Computed values

| Compound | System | Functional | Remark | Al 2p3/2 CLS relative to the substrate component [eV] |
|---|---|---|---|---|
| bare amorphous Al2O3 substrate | surface Al atom (bonded to 3 O, and to O of the adsorbate; 0.1 Å below the adsorbate-free surface's top heavy atom) beside reacted acetic acid (split into C2H3O2 (on Al) and H (on O)), adsorption density 0.90 nm⁻² | PBEsol ΔSCF on r²SCAN+rVV10 geometries | one small patch, and a learned potential made the glass; other products may be lower | -0.13 |